When Na2GeBr2Cl2 in Cmmm is calculated with LDA, the hole effective mass (harmonic mean over directions) is 0.955 m₀, the VRH shear modulus G is 11.49 GPa, the modulus of elasticity (Hill average) is 29.40 GPa, the maximum zone-centre phonon frequency ω_max of the modelled cell is 225.1 cm⁻¹, the Voigt-Reuss-Hill Poisson ratio ν_VRH is 0.280 and the polycrystalline longitudinal sound velocity is 3.330 km s⁻¹.
We ran PBEsol on HgLiSBr in P3m1, no. 156 and found that its hole effective mass (harmonic mean over directions) is 0.148 m₀, its VRH shear modulus G is 10.37 GPa, its modulus of elasticity (Hill average) is 28.39 GPa, its elastic constant C11 is 64.75 GPa and its elastic constant C12 is 41.06 GPa.
We ran rMS-RPBEl on AlGaCu2Se4 in I-42m, no. 121 and found that its hole effective mass (harmonic mean over directions) is 0.215 m₀.
When AlGa2PAs2 in Imm2, no. 44 is calculated with r2SCAN, the hole effective mass (harmonic mean over directions) is 0.217 m₀.
When Zn4BeS4Te in R3m, no. 160 is calculated with r2SCAN, the hole effective mass (harmonic mean over directions) is 0.319 m₀.
When TaNaCs2Se4 in I-42m, no. 121 is calculated with vdW-DF3-opt1, the hole effective mass (harmonic mean over directions) is 1.135 m₀, the VRH shear modulus G is 6.70 GPa, the modulus of elasticity (Hill average) is 17.94 GPa, the elastic constant C11 is 42.64 GPa and the elastic constant C12 is 7.21 GPa.
We ran HSE06 on CaSO2 in Aea2 and found that its hole effective mass (harmonic mean over directions) is 1.377 m₀.
We ran HISS on GaLi2F5 in P4/mmm, no. 123 (remark: doubtful) and found that its hole effective mass (harmonic mean over directions) is 2.570 m₀.
When Sc2PbTiO6 in R3 is calculated with SOGGA, the hole effective mass (harmonic mean over directions) is 6.158 m₀.
We ran PBEsol on Li2LaBiS4 in P2/m and found that its hole effective mass (harmonic mean over directions) is 0.384 m₀, its VRH shear modulus G is 23.98 GPa, its modulus of elasticity (Hill average) is 61.21 GPa, its maximum zone-centre phonon frequency ω_max of the modelled cell is 273.4 cm⁻¹, its Voigt-Reuss-Hill Poisson ratio ν_VRH is 0.276 and its polycrystalline longitudinal sound velocity is 4.049 km s⁻¹.
When Li2RbF3 in I4/mmm, no. 139 is calculated with PBEsol (remark: doubtful), the hole effective mass (harmonic mean over directions) is 2.207 m₀.
When Zn2Hg2SSe2Te in Pmm2 is calculated with TASK (remark: doubtful), the hole effective mass (harmonic mean over directions) is 0.206 m₀.
When ZnCd2Mg3Te6 in P3m1, no. 156 is calculated with PBEsol, the hole effective mass (harmonic mean over directions) is 0.315 m₀, the VRH shear modulus G is 13.12 GPa, the modulus of elasticity (Hill average) is 35.43 GPa, the elastic constant C11 is 57.60 GPa and the elastic constant C12 is 31.93 GPa.
When AuSr2P in Fm-3m, no. 225 is calculated with LDA, the hole effective mass (harmonic mean over directions) is 0.140 m₀, the VRH shear modulus G is 33.32 GPa, the modulus of elasticity (Hill average) is 83.69 GPa, the elastic constant C11 is 116.2 GPa and the elastic constant C12 is 27.56 GPa.
When Ca4AsS2Cl in I4/mmm, no. 139 is calculated with r2SCAN, the hole effective mass (harmonic mean over directions) is 0.563 m₀.
When InKC2O6 in R-3, no. 148 is calculated with r2SCAN (remark: doubtful), the hole effective mass (harmonic mean over directions) is 3.554 m₀.